Computed values

Within PBE, Al8C3Ge2Si (space group Cm, monoclinic) (remark: doubtful: the cell and its end members may not have kept one structure) is found to have an E_mix (ref. Al8C3Si3 and Al8C3Ge3, both Cm) of -3.605 meV per atom.